{"formula": "Li2MgSiSe3S", "sg": "No. 1", "case": "with the lattice vectors of Li2MgGeSe3S", "xc": "B3LYP", "calculated band-gap energy [eV]": 4.15}